First-principles data

| Formula | Symmetry | Functional | Result |
|---|---|---|---|
| Sn₃GeSi₈ | No. 5 | PET-OMAD-S (machine-learned potential) | shear modulus (Hill average) 35.65 GPa; Young's modulus (Hill average) 91.31 GPa; highest zone-centre vibration of the computed cell 445.3 cm⁻¹; energy of mixing from GeSi2 and SnSi2 in the I-4m2 structure 6.877 meV/atom; Poisson's ratio (Hill average) 0.281; Vickers hardness (empirical estimate) 5.383 GPa |
| ScVGe4 | F222 | SevenNet-0 (machine-learned potential) | shear modulus (Hill average) 33.59 GPa; Young's modulus (Hill average) 91.07 GPa |